Na2CaUSe4 in P2/m
functional: r2SCAN+rVV10
largest spin moment within a sphere: 2.00 μB

La2Mg4PdAg in Amm2
functional: DFT-r2SCAN
mean Bader charge (La): 1.14 e
mean Bader charge (Mg): 0.89 e
mean Bader charge (Pd): -3.13 e
mean Bader charge (Ag): -2.71 e

HfZr14Ta in Amm2
functional: DFT-r2SCAN
field gradient Vzz (Hf): -5.56 ×10²¹ V/m²
field gradient's asymmetry (Hf): 0.35
quadrupole coupling size (Hf): 453 MHz
highest NQR line (Hf): 95.9 MHz
field gradient Vzz (Ta): 6.49 ×10²¹ V/m²
field gradient's asymmetry (Ta): 0.97

CoRuAl2 in Fm-3m
functional: DFT-r2SCAN
states at the Fermi level: 0.28 per eV per atom